orthorhombic BPd$_3$ (space group Pnma, No. 62), at the r2SCAN equilibrium geometry, lattice constants ordered c < a < b by hybrid DFT (HSE06) => Sharvin conductance per unit area through the (001) plane 0.613 ×10¹⁵ S/m², Sharvin conductance per unit area through the (100) plane 0.458 ×10¹⁵ S/m², Sharvin conductance per unit area through the (010) plane 0.606 ×10¹⁵ S/m², Sharvin conductance per unit area through the (110) plane 0.528 ×10¹⁵ S/m², Sharvin conductance per unit area through the (101) plane 0.560 ×10¹⁵ S/m², Sharvin conductance per unit area through the (011) plane 0.630 ×10¹⁵ S/m²
Ca-doped polar orthorhombic ZrO$_2$ (Pca2₁) with Ca on 3.12% of cation sites and charge-compensating vacancies on 1.56% of O sites, (111) thin film under -1% biaxial strain, one quasirandom Zr$_{31}$CaO$_{63}$ supercell by r²SCAN+rVV10 => average QTAIM atomic charge of Ca 1.58 e, average QTAIM atomic charge of Zr 2.69 e, average QTAIM atomic charge of O -1.35 e
gas-phase reaction GaCl2Br → GaCl2 + Br by CCSD(T)//PBE0-D3(BJ) (remark: not checked against measurements) => DH_298 (bond dissociation enthalpy) 350.2 kJ mol⁻¹
4H-CSi (space group P6$_3$mc, No. 186), tantalum interstitial, 4H polytype, charge 0, spin 1/2, about C3v symmetry, nucleus: Si with 4 C at 1.86 to 2.00 Å and 1 Ta at 2.47 Å, 2.47 Å from the atom with the most spin, mean of 3 alike by DD-PBE0 on HSE06 geometries (remark: the isotropic part lacks core polarization) => isotropic part of the ²⁹Si hyperfine tensor 5.93 MHz, anisotropic ²⁹Si hyperfine constant b (A∥ = a + 2b) -1.49 MHz
an isolated pair of neutral Na and In atoms, lowest electronic state found, head-on collision, by centre-of-mass energy by scalar-relativistic r²SCAN (remark: not checked against measurements) => classical turning point at 1 eV 2.159 Å, classical turning point at 3 eV 1.904 Å, classical turning point at 10 eV 1.553 Å, classical turning point at 30 eV 1.266 Å, classical turning point at 100 eV 0.993 Å, classical turning point at 300 eV 0.742 Å
In-Ga-Zn oxide (amorphous, 2:2:1 metal atomic ratio), Ga atom (neighbours O at 1.86, 1.88, 1.89, 2.02 and 2.08 Å; nearest metal Ga at 3.03 Å; 2.83 Å from the defect) at interstitial H (charge +1; as a hydroxyl; nearest metals Ga at 2.5 Å, In at 2.7 Å, Ga at 2.8 Å, Zn at 2.8 Å and In at 2.9 Å) by DFT (r2SCAN) (remark: not checked against measurements; a learned potential made the glass; without the cell's charged background, about 0.2 eV higher per unit of positive charge; with the core hole its sign may differ) => initial-state Ga 1s core-level binding energy shift relative to the Ga average in the defect-free film 0.60 eV, initial-state Ga 1s core-level shift (CLS) from the same atom's binding energy in the pristine structure 0.44 eV
the aqueous cleavage of the Si-Cl bond of Si(SiH3)3-Cl (a cluster model of silicon after a halogen's etch) by acid hydrolysis with H3O⁺, 3 further explicit waters, etchant at 1 mol/L, associative path by LC-ωPBE-D3(BJ)/SMD//B3LYP-D4 (remark: this method missed its lab check; probably too high, as the hydronium must stay beside the bond) => Gibbs free energy of association of the separated reactants into the reactant complex at 25 °C 30.8 kJ mol⁻¹, G(adduct intermediate) − G(separated reactants) at 25 °C 65.4 kJ mol⁻¹, Gibbs free energy of TS2 (Si–Cl bond cleavage with H transfer) relative to the separated reactants at 25 °C 81.1 kJ mol⁻¹, ΔG of the product complex vs. separated reactants (25 °C) 63.8 kJ mol⁻¹
gas-phase dissociative ionization e⁻ + AlF3(NCMe) → AlF2(NCMe)⁺ + F + 2 e⁻, NCMe: acetonitrile by PBE0-D3(BJ)//ωB97X-D3(BJ) (remark: not checked against measurements) => 0 K thermochemical threshold energy 12.78 eV
amorphous In-Ga-Zn oxide (In:Ga:Zn = 2:1:3), In atom (bonded to 6 O at 2.15 to 2.31 Å), defect-free, quenched sample 1 by r²SCAN with semicore states (remark: such values missed their lab check, which had only other elements; a learned potential made the glass; the sign means little, as η is near 1) => ¹¹⁵In NMR quadrupolar coupling parameter C_Q -121 MHz
In-Ga-Zn oxide (amorphous, 2:1:2 metal atomic ratio), O atom (bonded to 1 Ga and 2 Zn at 1.80 to 1.94 Å), quenched structure 4, no defects by HSE06 on r²SCAN geometries (remark: such values missed their lab check; a learned potential made the glass; the sign means little, as η is near 1) => ¹⁷O quadrupolar coupling constant C_Q 5.07 MHz
hexagonal MoP (space group P$\bar{6}$m2, No. 187), unsupported nanowire of diameter 1.56 nm with its axis along [0001], made, 42-atom Mo$_{21}$P$_{21}$ repeat unit, axial transport at 300 K by PBEsol on rescaled r²SCAN geometries (remark: not checked against measurements; functionals differ widely on its moments; its moments gain little, and may vanish with more k-points; the k-mesh may miscount a channel) => Sharvin conductance 14.6 G₀, ballistic electrical conductance divided by cross-section area 0.601 ×10¹⁵ S/m², ballistic conductance per area normalized to the bulk value 0.792, fraction of bulk conductivity at the same constant scattering time 0.320
diffusion of the Si self-interstitial along the coincidence interface of Si-terminated CoSi2(111) with Ta-terminated WC-type TaN(0001), lattices matched 7:12 by surface cells, in-plane rotation 10.9°, TaN lattice strained to fit by -2.2% and -2.2% by DFT (PBEsol) (remark: the same calculation in r2SCAN missed its lab check; an idealized interface; may depend on the cell's width; the defect's lowest form includes an antisite, and might come apart) => migration barrier along the easiest direction, referenced to bulk -1.06 eV, migration barrier in the easiest direction minus the bulk's, plus the segregation energy -1.90 eV
C (space group Fd-3m), Fe on C's site, neutral, 1e20 defects/cm³ by PBEsol (partly with r²SCAN force constants) + T-matrix and Boltzmann transport (remark: the same calculation in r2SCAN missed its lab check; from a small supercell, whose images affect the defect strongly) => average phonon-defect relaxation rate 1/τ at 4 THz, mass mismatch only 0.76 ns⁻¹, average phonon-defect relaxation rate 1/τ at 6 THz, mass mismatch only 5.8 ns⁻¹, average phonon-defect relaxation rate 1/τ at 8 THz, mass mismatch only 38 ns⁻¹, average phonon-defect relaxation rate 1/τ at 12 THz, mass mismatch only 330 ns⁻¹, average phonon-defect relaxation rate 1/τ at 16 THz, mass mismatch only 83 ns⁻¹, average phonon-defect relaxation rate 1/τ at 24 THz, mass mismatch only 76 ns⁻¹
second transition state in the aqueous oxidation of the Si-H bond of Si(OSiH3)(SiH3)(OH)-H (a cluster model of silicon with oxygen) by H2O2, 3 further explicit waters, etchant at 1 mol/L, multistep oxidation; at this point: H-O forms, Si-H breaks, O-O breaks and H transfer by B3LYP-D4/C-PCM => d(Si–H) for the bond to the leaving group 1.606 Å, modulus of the imaginary frequency ω$_i$ 650 cm^-1
gas-phase reaction Ta(NtBu)(NEt2)3 + H2 → Ta(NtBu)H(NEt2)2 + HNEt2 by transition-state theory on r²SCAN-D4//PBE0-D3(BJ) (remark: not checked against measurements) => decadic logarithm of the rate per molecule (s⁻¹) at T = 200 °C with 100 Pa of the co-reactant -7.8, decadic logarithm of the rate per molecule (s⁻¹) at T = 300 °C with 100 Pa of the co-reactant -5.8, decadic logarithm of the rate per molecule (s⁻¹) at T = 400 °C with 100 Pa of the co-reactant -4.5
surface reaction CH$_2$C(ads) + O(ads) → CHC(ads) + OH(ads) on Ir(211) by harmonic transition-state theory on RPBE//rev-vdW-DF2 (remark: a lower path, on which other bonds change too, may exist) => log10 of the forward rate constant in s⁻¹ at 200 °C, per site at unit coverages -6.5, log10 of the forward rate constant in s⁻¹ at 300 °C, per site at unit coverages -3.1, log10 of the forward rate constant in s⁻¹ at 400 °C, per site at unit coverages -0.7, log10 of the backward rate constant in site⁻¹ s⁻¹ at 300 °C and unit coverages -4.3
one Ne atom on free-standing monolayer h-BN with a four-atom hole (one N and its three neighbours) whose 6 rim atoms each carry one H by transition-state theory on rev-vdW-DF2 on r²SCAN+rVV10 geometries (remark: not checked against measurements; rough, by a factor of ten or more; no tunnelling) => log10 of the crossing frequency in s⁻¹ through a single pore from the gas at 1 bar, 25 °C -3.6, log10 of the crossing frequency in s⁻¹ through a single pore from the gas at 1 bar, 400 °C 2.0
an O vacancy in amorphous In-Ga-Zn oxide (In:Ga:Zn = 2:1:1), 171-atom sample no. 1 by HSE06 + transition-state theory with r²SCAN prefactors (remark: a learned potential made the glass; not checked against measurements; corrected for the glass's own relaxation) => log₁₀(D / cm² s⁻¹) at 100 °C for E$_F$ = E$_{CBM}$, including trapping at q = 0 -20.2, log₁₀(D / cm² s⁻¹) at 200 °C for E$_F$ = E$_{CBM}$, including trapping at q = 0 -16.0, log₁₀(D / cm² s⁻¹) at 300 °C for E$_F$ = E$_{CBM}$, including trapping at q = 0 -13.3, log₁₀(D / cm² s⁻¹) at 400 °C for E$_F$ = E$_{CBM}$, including trapping at q = 0 -11.4
cleavage of the GaCl$_2$–NSi$_2$H$_6$ bond in gas-phase GaCl$_2$(NSi$_2$H$_6$) by B2GP-PLYP-D3(BJ)//ωB97X-D3(BJ) (remark: not checked against measurements) => 0 K bond dissociation energy 4.07 eV
clean ($\bar{1}$11) surface of monoclinic ZrO$_2$, ordered monolayer of the phosphonic acid C6H7O3P (R-PO(OH)2 → RPO3H* + H*, R = phenyl, H* on a surface anion), grafting density 4.51 molecules/nm², 2 per simulation cell by r²SCAN+rVV10 on rev-vdW-DF2 geometries (remark: this kind of calculation missed its lab check; such changes were mostly too negative) => work function change upon coating (vacuum level shift, no band bending) -1.21 eV
Cl-covered Cu(111) at a coverage of 18.2 Cl atoms/nm², starting from the clean surface, 0.66 nm² supercell by r²SCAN+rVV10 (remark: a rebuilt layer, which a real surface needn't reach; r2SCAN+rVV10's magnetism here may be an artefact; this method missed its lab check on level shifts) => WF 5.94 eV, work function change relative to the unmodified surface 1.00 eV
ZnInGaO4 (space group R3m), W on Zn's site, ordered model, charge +4, no free-carrier scattering, 1e20 defects/cm³, averaged over directions by HSE06 (partly with r²SCAN force constants) + T-matrix and Boltzmann transport (remark: the same calculation in r2SCAN missed its lab check on dopants that give free carriers; the defect's scattering is probably a little low; the real, disordered material conducts heat much less well) => lattice thermal conductivity at 300 K with defect scattering from force-constant changes only 17.1 W/m-K
α-quartz SiO2 (space group P3221), P on O's site, net spin 0 μB at charge +3 and 1 μB at charge +2 by HISS (remark: it has rearranged away from the named sites; one charge is never the lowest (negative U); an unsure charge correction; this method missed its lab check) => charge-state transition level (3+/2+) referenced to the VBM 1.83 eV, charge-state transition level (3+/2+) under the CBM 7.14 eV
oxygen vacancy in amorphous In–Ga–Zn–O (In:Ga:Zn = 3:1:2) by HISS (remark: a learned potential made the glass; not checked against measurements; leaves out sites that trap nothing; some of its traps are shallow in r2SCAN, and may ionise in a larger cell) => SD of the (+2/0) CTL over sites 0.33 eV, standard deviation of the (+2/0) charge transition level over sites, after any downhill hop in each charge state 0.38 eV, σ$_{sites}$ of the +2/0 transition level, both charges at a single site 0.38 eV
HBr adsorbed on Ru(0001), with a quarter layer of O in hcp hollows (2×2), coverage 0.99 per nm², intact by RPBE (remark: at best metastable, as a reacted form is lower in r2SCAN+rVV10) => shortest Br-Ru bond length between adsorbate and surface 2.79 Å
amorphous Al2O3 with 7.2 OH per nm², reaction O-H* + SiMe2(nBu)(NMe2) → O-SiMe2(nBu)* + HNMe2 (SiMe2(nBu)(NMe2) = butyl(dimethylamino)dimethylsilane), 2.22 nm² cell, gas at 10 Pa by transition-state theory on optB88-vdW//r²SCAN+rVV10 (remark: not checked against measurements; one patch of a glass that a learned potential made; the slab has a lower form) => Arrhenius activation energy of the gaseous product's desorption step, 250 °C 0.38 eV, log10 of the desorption rate constant of the gaseous product in s⁻¹ at 250 °C 11.8
SiHF$_3$(ads) on Mo$_3$Si(110) with Si termination by detailed balance with unit sticking on optB88-vdW//rev-vdW-DF2 (remark: the same calculation in rev-vdW-DF2 missed its lab check on binding energies) => log10 of the rate constant for desorption in s⁻¹ at 200 °C 9.1, log10 of the rate constant for desorption in s⁻¹ at 300 °C 10.4, log10 of the rate constant for desorption in s⁻¹ at 400 °C 11.2
amorphous In-Ga-Zn oxide (In:Ga:Zn = 1:1:2), O atom (bonded to 1 Ga and 3 Zn at 1.87 to 2.18 Å), defect-free, quenched sample 4 by HSE06 on r²SCAN geometries (remark: such values missed their lab check; a learned potential made the glass; the sign means little, as η is near 1) => ¹⁷O quadrupolar coupling constant C_Q 3.70 MHz
amorphous indium zinc oxide with an atomic In:Zn ratio of 5:1, In atom (neighbours O at 2.12, 2.13, 2.16, 2.23, 2.28 and 2.28 Å; nearest metal In at 2.97 Å), quenched structure 2, no defects by LAK ΔSCF on r²SCAN geometries (remark: not checked against measurements; a learned potential made the glass) => XPS chemical shift ΔE$_b$ of the In 3d level relative to its mean in the defect-free film 0.00 eV
gas-phase reaction ZrPh(OMe)3 → Zr(OMe)3 + Ph by a collision-limit estimate on PBE0-D3(BJ) (remark: not checked against measurements) => log10(k∞,max/s⁻¹) at 200 °C -16.8, log10(k∞,max/s⁻¹) at 300 °C -10.5, log10(k∞,max/s⁻¹) at 400 °C -6.0
La:ZrO$_2$ (polar Pca2_1, 12.5% cation substitution, dopants clustered on adjacent sites, compensating vacancies on 3.12% of O sites), Zr$_{28}$La$_4$O$_{62}$ periodic cell, no epitaxial constraint, relaxed lattice by r²SCAN+rVV10 (remark: not checked against measurements; the polar phase is strongly distorted) => a 5.298 Å, lattice constant b 5.138 Å, c 5.184 Å
O-site N in amorphous In-Ga mixed oxide ([In]:[Ga] = 3:1), at an O position whose bonds to In were 2.13, 2.21, 2.31 and 2.64 Å long before the defect was created by HISS (remark: a learned potential made the glass; not checked against measurements, and a related check on crystals missed; one site in one model) => charge-state transition level (+/−) under the CBM 0.93 eV, charge-state transition level (+/−) referenced to the VBM 2.30 eV